Simulation summary

1. wurtzite zinc sulfide [No. 186], Si atom occupying a Zn lattice site (SiZn), 1 of 18 replaced: DFT (PBEsol) (remark: doubtful) computed maximum gap around the Fermi energy 1.133 eV [experimental value: undoped ZnS (2H, P63mc): band gap 3.91 eV (2 K, gap at Gamma)]
2. TiPd2In [P63/mmc], (10-10) surface, 3.8 Å film: r2SCAN meta-GGA surface energy 1.76 J/m2
3. Cu2 Gd1 Ge2 (100) [No. 139], 6.0-Å-thick slab: DFT (PBEsol) net magnetization 1.44 Bohr magnetons per atom
4. Cu1 Fe1 Ni2 Pt1 [No. 6]: MACE-MPA-0 (machine-learned potential) shear sound speed (polycrystalline) 2.533 km s⁻¹, Debye temperature ΘD from the average sound velocity 362.5 K